Calculated properties

compound	system	method	remark	minimum energy thermochemically required for the reaction at 0 K [eV]
gas-phase dissociative electron attachment e⁻ + GaH2(NMe2) → GaH(NMe2)⁻ + H	-	CCSD(T)//ωB97X-D3(BJ)	not checked against measurements	2.18
the gas-phase dissociative ionization e⁻ + GeF3 → GeF2⁺ + F + 2 e⁻	-	CCSD(T)//ωB97X-D3(BJ)	not checked against measurements	14.46
the gas-phase dissociative ionization e⁻ + In(NH2)2 → In(NH2) + NH2⁺ + 2 e⁻	-	ωB97M-V//ωB97X-D3(BJ)	not checked against measurements	12.31
EI fragmentation pathway PN + e⁻ → P⁺ + N + 2e⁻ (gas phase)	parent molecule: phosphorus mononitride	r2SCAN-D4//ωB97X-D3(BJ)	not checked against measurements	16.51
gas-phase ion-pair formation e⁻ + In(tBu)2 → In(tBu)⁻ + tBu⁺ + e⁻	-	PBE0-D3(BJ)//ωB97X-D3(BJ)	not checked against measurements	7.01
the gas-phase ion-pair formation e⁻ + HfH(NMe2)3 → HfH(NMe2)2⁺ + NMe2⁻ + e⁻	-	PBE0-D3(BJ)//ωB97X-D3(BJ)	not checked against measurements	9.44
the gas-phase dissociative ionization e⁻ + NbO(OMe)2 → NbO(OMe) + OCH3⁺ (rearranged) + 2 e⁻	-	r2SCAN-D4//ωB97X-D3(BJ)	not checked against measurements	12.16
gas-phase dissociative ionization e⁻ + InMe(OH2) → In(OH2)⁺ + CH3 + 2 e⁻	-	B2GP-PLYP-D3(BJ)//ωB97X-D3(BJ)	not checked against measurements	7.25
gas-phase ion-pair process e⁻ + SeO₂(OH) → SeO₂⁺ + OH⁻ + e⁻	-	PBE0-D3(BJ)//ωB97X-D3(BJ)	not checked against measurements	11.12
the gas-phase dissociative ionization e⁻ + Si(NsBu2) → Si⁺ + NsBu2 + 2 e⁻	-	B2GP-PLYP-D3(BJ)//ωB97X-D3(BJ)	not checked against measurements	11.81
gas-phase dissociative ionization e⁻ + Ta(SiMe3)Cl4 → Ta(SiMe3)Cl3 + Cl⁺ + 2 e⁻	-	ωB97M-V//ωB97X-D3(BJ)	not checked against measurements	16.84
gas-phase dissociative ionization e⁻ + TiH(NHMe)3 → Ti(NHMe)3 + H⁺ + 2 e⁻	-	r2SCAN-D4//ωB97X-D3(BJ)	not checked against measurements	16.40
gas-phase dissociative electron attachment e⁻ + Mo(allyl)3 → Mo(allyl)2⁻ + allyl	-	PBE0-D3(BJ)//ωB97X-D3(BJ)	not checked against measurements; a ground state's spin is unsure	1.73
the gas-phase dissociative electron attachment e⁻ + CoF2(OH) → CoF2 + OH⁻	-	B2GP-PLYP-D3(BJ)//ωB97X-D3(BJ)	not checked against measurements	0.15
gas-phase dissociative electron attachment e⁻ + BCl2(OSiMe3) → BCl(OSiMe3) + Cl⁻	-	ωB97M-V//ωB97X-D3(BJ)	not checked against measurements	1.66
dissociative electron capture by gaseous MoH(CO)₅ to give Mo(CO)₅ + H⁻	-	ωB97M-V//ωB97X-D3(BJ)	not checked against measurements	0.97
the gas-phase dissociative ionization e⁻ + AcOEt → OEt⁺ (rearranged) + CH3CO + 2 e⁻	parent molecule: ethyl acetate	r2SCAN-D4//ωB97X-D3(BJ)	-	10.42
gas-phase dissociative electron attachment e⁻ + TMCTS → C4H15O4Si4 (SMILES C[Si]1O[SiH](C)O[SiH](C)O[SiH](C)O1) + H⁻	parent molecule: 2,4,6,8-tetramethylcyclotetrasiloxane	B2GP-PLYP-D3(BJ)//ωB97X-D3(BJ)	not checked against measurements	3.45
ion-pair production in the gas phase (e + TeI₃ → TeI₂⁺ + I⁻ + e)	-	B2GP-PLYP-D3(BJ)//ωB97X-D3(BJ)	not checked against measurements	5.85
gas-phase dissociative electron attachment e⁻ + In(C5Me5) → In + C5Me5⁻	-	r2SCAN-D4//ωB97X-D3(BJ)	not checked against measurements	1.57
reaction AlF₃(CO)(g) + e⁻ → AlF₃⁺(g) + CO(g) + 2e⁻	-	PBE0-D3(BJ)//ωB97X-D3(BJ)	not checked against measurements	14.61
the gas-phase dissociative electron attachment e⁻ + Rh(C2H4)(CO) → Rh(C2H4)⁻ + CO	-	B2GP-PLYP-D3(BJ)//ωB97X-D3(BJ)	not checked against measurements	1.58
gas-phase ion-pair process e⁻ + C₂F₃I → CFI⁺ + CF₂⁻ + e⁻	parent molecule: trifluoroiodoethylene	B2GP-PLYP-D3(BJ)//ωB97X-D3(BJ)	not checked against measurements	12.78
gas-phase dissociative ionization e⁻ + InF3(NHMe2) → InF2(NHMe2)⁺ + F + 2 e⁻	-	B2GP-PLYP-D3(BJ)//ωB97X-D3(BJ)	not checked against measurements	12.03
gas-phase dissociative ionization e⁻ + Ge(tBu)Cl3 → Ge(tBu)Cl2 + Cl⁺ + 2 e⁻	-	r2SCAN-D4//ωB97X-D3(BJ)	not checked against measurements	16.94
gas-phase dissociative electron attachment e⁻ + SnMe3 → SnMe2⁻ + CH3	-	r2SCAN-D4//ωB97X-D3(BJ)	not checked against measurements	0.72
dissociative ionization of gas-phase AlH₃(PH₃) by electron impact to give AlH₂(PH₃)⁺ + H + 2e⁻	-	B2GP-PLYP-D3(BJ)//ωB97X-D3(BJ)	not checked against measurements	9.33
gas-phase dissociative electron attachment e⁻ + Ag(CNMe) → Ag + CNMe⁻ (as loosely held pieces)	CNMe: methyl isocyanide	CCSD(T)//ωB97X-D3(BJ)	not checked against measurements	0.45
dissociative attachment process e + Ti(GeH₃)Cl₃ → Cl + Ti(GeH₃)Cl₂⁻ in the gas phase	-	r2SCAN-D4//ωB97X-D3(BJ)	not checked against measurements	2.31
the gas-phase dissociative electron attachment e⁻ + SiMe3(OMe) → SiMe2(OMe) + CH3⁻	-	PBE0-D3(BJ)//ωB97X-D3(BJ)	not checked against measurements	3.90
the gas-phase ion-pair formation e⁻ + Ta(NtBu)(NH2)3 → Ta(NH2)3⁺ + NtBu⁻ + e⁻	-	ωB97M-V//ωB97X-D3(BJ)	not checked against measurements	11.41
dissociative electron capture by gaseous MoF₄(OH) to give MoF₃(OH) + F⁻	-	r2SCAN-D4//ωB97X-D3(BJ)	not checked against measurements	1.35